At the r2SCAN+U+rVV10 level, MoBr4Cl [P-1] shows a calculated Eg (direct) of 0.40 eV.
According to HSE06, triclinic NbBa3O6 [P1] has a calculated Eg (direct) of 2.41 eV.
According to r²SCAN, Ba4Mn2Ta2O11F [P42/mmc] has a calculated E_gap of 0.34 eV.
According to r²SCAN, orthorhombic iridium monosilicide has a mass density of 12.95 g/cc, a cohesive energy of 6.63 eV/atom and a density of states at the Fermi level of 0.349 per eV per atom. Experimentally, it has a density of 13.065 g/cm³ (X-ray).
According to the learned potential PET-MAD, at its own relaxed structure and not DFT's, monoclinic HfGeAs2 [P21/m] has a MLIP-relaxed volume of 19.81 A^3/atom, a MLFF-predicted E_form after MLFF relaxation of -0.515 eV/atom and a ΔE_MLIP vs. competing phases (all phases MLIP-relaxed) of 97 meV/atom.
According to r²SCAN, the (013) surface of orthorhombic RuLa2N3 [Immm] has a γ_surf of 1.38 J/m².
According to PBEsol, rhombohedral Mn2Mo3C [R3] has a formation energy from the elements of 0.02 eV/atom.
At the r²SCAN level, Ni2ZnGe [Fm-3m] shows an atomic volume of 11.8 A^3/atom.
According to r2SCAN+rVV10, orthorhombic ThCrS3 [Pnma] has a magnetic moment of 0.00 Bohr magnetons per atom.
According to HSE06, orthorhombic Fe2GeO5 [Pmc21] has a calculated Eg (direct) of 3.65 eV and a mass density of 3.84 g/cc.
According to PBEsol, hexagonal AlMn2C [P63/mmc] has an atomic volume of 10.6 A^3/atom.
At the r2SCAN+rVV10 level, orthorhombic HfGaSbO6 [P212121] shows a formation energy from the elements of -2.51 eV/atom.
According to r²SCAN, β-cristobalite AlPO4 [F-43m] has a mass density of 1.93 g/cc, an energy relative to the most stable decomposition products of 26 meV/atom and a cohesive energy of 5.89 eV/atom. Experimentally, AlPO4 (berlinite, P3121) has a density of 2.64 g/cm³ (natural crystal).
At the r²SCAN level, tetragonal Ir2SiO6 [P42/mnm] shows a formation energy from the elements of -1.49 eV/atom.
According to PBEsol+DMFT at 600 K with a fixed double counting, monoclinic Fe3Li2N3 [Cm] (double counting: fixed, bands: pbesol, kelvin: 600) has a minimum of the magnetic-ion character at the VBM and at the CBM (DMFT, 0 if gapless or if the gap is set by a wide band) of 0.00 % and an average long-lived magnetic moment of the Fe atoms from DMFT of 2.47 μB.
At the r²SCAN level, Th5Co2Pd13 [C2/m] shows an atomic volume of 17.9 A^3/atom.
At the r2SCAN+U level, orthorhombic FeCuY2O5 [Pmn21] shows a maximum magnetic moment on an individual atom of 3.86 μB, a net magnetization of 0.00 T and an energy of the lowest non-ferromagnetic order relative to the ferromagnetic state of -137 meV per magnetic atom.
According to r2SCAN+U+rVV10, monoclinic RuSnNi2O6 [P21/m] has an atomic volume of 10.5 A^3/atom.
At the r²SCAN level, cubic NiFeCr3SiC [F-43m] (remark: the magnetic order is undecided) shows a maximum magnetic moment on an individual atom of 2.14 μB, a net magnetization of 0.23 T and an abs((N_↑ − N_↓)/(N_↑ + N_↓)) at EF of 34 %.
According to r2SCAN+rVV10, monoclinic SnScBiO5 [P21/m] has a mass density of 7.36 g/cc, an energy relative to the most stable decomposition products of 18 meV/atom and a cohesive energy of 5.44 eV/atom.
At the r2SCAN+U level, NiIn2GeO6 [P-3c1] shows a maximum magnetic moment on an individual atom of 1.75 μB, a net magnetization of 0.00 T and an energy of the lowest non-ferromagnetic order relative to the ferromagnetic state of -1 meV per magnetic atom.
At the r²SCAN level, hexagonal manganese antimonide shows a magnetic moment of 1.86 Bohr magnetons per atom. Experiment gives it a saturation moment per atom of 1.75 μB.
According to r²SCAN, Sr6(O2)7 [C2/m] has a formation energy from the elements of -1.88 eV/atom.
At the r²SCAN level, rhombohedral Mn8Si [R-3] shows a mass density of 6.09 g/cc, an energy relative to the most stable decomposition products of 72 meV/atom, a cohesive energy of 3.44 eV/atom and a density of states at the Fermi level of 0.47 per eV per atom.